First-principles data

According to transition-state theory on ωB97M-V//r2SCAN+rVV10, the reaction imidazole → N2C3H3* + H* (by N-H scission, opening one of the surface's Si-O bonds) on a-SiO2 slab with 4.1 surface OH per nm² (1.45 nm² periodic slab, gas held at 10 Pa) (remark: r2SCAN+rVV10 missed its lab check on sticking probabilities; one patch of a glass that a learned potential made; the product can fall back, so it assumes a further step that takes 1 s; the slab has a lower form; with estimated vibrations) has a log10 of the net turnover frequency in s⁻¹ at 150 °C, neglecting competing reactions of -15.5, a log10 of the net turnover frequency in s⁻¹ at 250 °C, neglecting competing reactions of -12.7, a log10 of the net turnover frequency in s⁻¹ at 350 °C, neglecting competing reactions of -12.9 and a log10 of the net turnover frequency in s⁻¹ at 450 °C, neglecting competing reactions of -13.2.

According to transition-state theory on rev-vdW-DF2//r2SCAN+rVV10, the reaction [C4H9S]* + HfCl4 → Cl* + [C4H9S]HfCl3 at a full inhibitor layer of butanethiol (bound by BuSH → C4H9S* + ½ H2; 5.9 per nm²) on bare Mo(110) (1.54 nm² cell, gas at 10 Pa) (remark: not checked against measurements; from a constrained structure, not a true saddle; the top may be a constrained point on the way into the layer; with estimated vibrations) has a log10 of the net turnover frequency in s⁻¹ at 150 °C, neglecting competing reactions of -37.6, a log10 of the net turnover frequency in s⁻¹ at 250 °C, neglecting competing reactions of -30.5 and a log10 of the net turnover frequency in s⁻¹ at 350 °C, neglecting competing reactions of -25.7.

At the transition-state theory on optB88-vdW//r2SCAN+rVV10 level, the reaction Hf(NMe2)4 → Hf(NMe2)3* + NMe2* (Hf(NMe2)4 = tetrakis(dimethylamido)hafnium) at a full inhibitor layer of (dimethylamino)trimethylsilane (bound by SiMe3(NMe2) → SiC5H14N* + ½ H2; 2.0 per nm²), less one molecule per cell, on bare Co(0001) (1.47 nm² cell, gas at 10 Pa) (remark: not checked against measurements; an unconfirmed saddle; the inhibitors move aside, over an unknown barrier; the product can fall back, so it assumes a further step that takes 1 s; with estimated vibrations) shows a log10 of the net turnover frequency in s⁻¹ at 150 °C, neglecting competing reactions of 2.3, a log10 of the net turnover frequency in s⁻¹ at 250 °C, neglecting competing reactions of -1.4 and a log10 of the net turnover frequency in s⁻¹ at 350 °C, neglecting competing reactions of -4.1.

At the transition-state theory on rev-vdW-DF2//r2SCAN+rVV10 level, the reaction [C6H5N]H* + Hf(NMe2)4 → [C6H5N]Hf(NMe2)3* + HNMe2 (Hf(NMe2)4 = tetrakis(dimethylamido)hafnium) at a full inhibitor layer of aniline (bound by aniline + OH* → C6H6N* + H2O; 3.9 per nm²), less one molecule per cell, on a-Ta2O5 slab with 4.7 surface OH per nm² (1.27 nm² periodic slab, gas held at 10 Pa) (remark: not checked against measurements; from a constrained structure, not a true saddle; one patch of a glass that a learned potential made; the slab has a lower form; the true top may be higher; with estimated vibrations) shows a log10 of the net turnover frequency in s⁻¹ at 150 °C, neglecting competing reactions of -10.3, a log10 of the net turnover frequency in s⁻¹ at 250 °C, neglecting competing reactions of -9.6 and a log10 of the net turnover frequency in s⁻¹ at 350 °C, neglecting competing reactions of -9.1.

According to transition-state theory on rev-vdW-DF2//r2SCAN+rVV10, the reaction MoO2Cl2 → MoO2Cl* + Cl* at a full inhibitor layer of acetylacetone (enol) (bound by Hacac → C5H7O2* + ½ H2; 2.4 per nm²), less one molecule per cell, on bare platinum(111) (1.67 nm² periodic slab, gas held at 10 Pa) (remark: not checked against measurements; the product can fall back, so it assumes a further step that takes 1 s; with estimated vibrations) has a log10 of the net turnover frequency in s⁻¹ at 250 °C, neglecting competing reactions of -0.3, a log10 of the net turnover frequency in s⁻¹ at 400 °C, neglecting competing reactions of -2.6 and a log10 of the net turnover frequency in s⁻¹ at 550 °C, neglecting competing reactions of -4.5.

According to transition-state theory on rev-vdW-DF2//r2SCAN+rVV10, the reaction C2H3O2* + NH3 → AcOH + NH2* at a full inhibitor layer of acetic acid (bound by AcOH → C2H3O2* + ½ H2; 6.7 per nm²) on bare copper(111) (1.48 nm² periodic slab, gas held at 10 Pa) (remark: r2SCAN+rVV10 missed its lab check on layers' densities and losses; includes a rearrangement of the surface; other bonds change too) has a log10 of the net turnover frequency in s⁻¹ at 150 °C, neglecting competing reactions of -4.9, a log10 of the net turnover frequency in s⁻¹ at 250 °C, neglecting competing reactions of -3.9, a log10 of the net turnover frequency in s⁻¹ at 350 °C, neglecting competing reactions of -3.1 and a log10 of the net turnover frequency in s⁻¹ at 450 °C, neglecting competing reactions of -2.6.

At the transition-state theory on rev-vdW-DF2//r2SCAN+rVV10 level, the reaction [C2H5O]* + HfCl4 → Cl* + [C2H5O]HfCl3 at a full inhibitor layer of ethanol (bound by EtOH + OH* → C2H5O* + H2O; 4.5 per nm²), less one molecule per cell, on hydroxylated monoclinic ZrO2(-111) facet bearing 4.5 bridging OH groups per square nanometer (1.33 nm² periodic slab, gas held at 10 Pa) (remark: not checked against measurements; no saddle was found; the products lie above the transition state; with estimated vibrations) shows a log10 of the net turnover frequency in s⁻¹ at 150 °C, neglecting competing reactions of -5.6, a log10 of the net turnover frequency in s⁻¹ at 250 °C, neglecting competing reactions of -0.9 and a log10 of the net turnover frequency in s⁻¹ at 350 °C, neglecting competing reactions of 2.3.

At the transition-state theory on rev-vdW-DF2//r2SCAN+rVV10 level, the reaction Ru(tmm)(CO)3 → Ru(tmm)(CO)2* + CO* (Ru(tmm)(CO)3 = tricarbonyl(trimethylenemethane)ruthenium) at a full inhibitor layer of butanal (bound by butanal → C4H7O* + ½ H2; 4.0 per nm²) on bare tungsten(110) (1.48 nm² periodic slab, gas held at 10 Pa) (remark: not checked against measurements; the inhibitors move aside, over an unknown barrier; the product can fall back, so it assumes a further step that takes 1 s; with estimated vibrations) shows a log10 of the net turnover frequency in s⁻¹ at 150 °C, neglecting competing reactions of -16.1, a log10 of the net turnover frequency in s⁻¹ at 250 °C, neglecting competing reactions of -16.3 and a log10 of the net turnover frequency in s⁻¹ at 350 °C, neglecting competing reactions of -16.3.